DFT results

Task: estimate the HSE06 ΔSCF on r2SCAN geometries result for a Ga atom (neighbours O at 1.83, 1.88 and 1.90 Å; H at 1.56 Å; nearest metal Zn at 2.95 Å; 1.56 Å from the defect) at an O vacancy holding two H (charge +2; as one H on metal and a hydroxyl; the missing O was bonded to 2 Ga and 2 Zn; nearest metals Ga at 1.8 Å, Zn at 2.6 Å, Zn at 2.9 Å, Ga at 3.0 Å and Zn at 3.1 Å) in amorphous ternary oxide containing gallium and zinc in a mole ratio of 1 to 1 (remark: not checked against measurements; a learned potential made the glass; without the cell's charged background, about 0.2 eV higher per unit of positive charge).
Answer: core-level Ga 2p binding-energy shift (relative to its element's mean in the defect-free film) 0.06 eV

Q: What does r²SCAN give for an O atom (bonded to 4 In; 2.74 Å from the defect) at interstitial H (charge -1; as a hydroxyl; nearest metals In at 2.6 Å, In at 2.6 Å, In at 3.2 Å, Ga at 3.2 Å and In at 3.3 Å) in amorphous ternary oxide containing indium and gallium in a mole ratio of 3 to 1 (remark: such values missed their lab check; a learned potential made the glass; it may ionize in a larger cell; metals trap two of the electrons, and in HSE06 such forms are almost never as stable as charge +1)?
A: The quadrupole coupling C_Q of ¹⁷O is 1.86 MHz and the field-gradient asymmetry η is 0.46.